DFT results

Formula & System & Functional & Remark & Result \\
\hline
reaction SiC* → C* + Si* on Si-terminated MnP-type RhSi(011) (axes b < a < c) & - & r²SCAN+rVV10//rev-vdW-DF2 & the same calculation in rev-vdW-DF2 missed its lab check; the surface itself rearranges & activation energy from the adsorbed reactant 0.37 eV \\
V_O near the SiO2/4H-SiC interface, polar (0001) and (000-1) faces & 4H-SiC(000-1)/a-SiO2, C face, interface 2, 1.7 Å into a-SiO2, site coordinated by 2 Si & r2SCAN & one site in one model; a metastable level in HSE06; the same calculation in HSE06 missed its lab check & +2/+1 trap level above the valence band edge of 4H-SiC 0.34 eV; +1/0 trap level above the valence band edge of 4H-SiC 0.36 eV \\
cyclo[C(CHC)CHCHCHCH](ads) → CHCHCHCHCCHC(ads) on Ni(111) & - & harmonic transition-state theory on optB88-vdW//rev-vdW-DF2 & the same calculation in rev-vdW-DF2 missed its lab check on barriers & 200 °C forward rate constant, log10(k/s⁻¹) 3.7; 300 °C forward rate constant, log10(k/s⁻¹) 5.3; 400 °C forward rate constant, log10(k/s⁻¹) 6.5; log10 kr (s⁻¹) for the reverse reaction at 300 °C 10.8 \\
amorphous phase of In-Ga-Zn-O with 10:1:1 cation stoichiometry & O atom (neighbours In at 2.09 Å (which has 3 O), In at 2.20 Å (5 O), In at 2.27 Å (6 O), In at 2.31 Å (6 O); 3.32 Å from the defect) at an O vacancy (charge +1; the missing O was bonded to 3 In; nearest metals In at 1.7 Å, In at 2.1 Å, In at 2.7 Å, In at 3.0 Å and In at 3.5 Å) & LAK on r²SCAN geometries & a learned potential made the glass; the structure isn't a minimum in HSE06; this form is never the stable one in HSE06 & s-projected atomic spin population (PAW sphere) 0.004 electrons; α minus β p-electron population in the atom's PAW sphere 0.061 electrons \\